Simulation summary

At the LC-ωPBE-D3(BJ)/SMD//B3LYP-D4 with no outer waters level, the formation of [IrCl6]³⁻ and H2O from [IrCl5(H2O)]²⁻ and Cl⁻ in aqueous solution (remark: the same calculation in ωB97M-V/SMD missed its lab check; the method's mean absolute error on like measurements is 8.8 log units) shows a binding constant expressed as log10 K at 25 °C of -0.8.